With r2SCAN, we obtain for V [Im-3m] (at 4 GPa) a DOS near EF (about ±0.2 eV) of 1.627 states/eV per atom, an average Fermi velocity of 4.233 10⁵ m/s, a polarization-averaged intraband plasma energy of 8.374 eV and a ρ0λ averaged over transport directions of 3.469 10⁻¹⁶ Ω m². Experiment gives V (Im-3m) at ambient pressure a plasma energy of 4.92 eV (from infrared Drude fit, optical).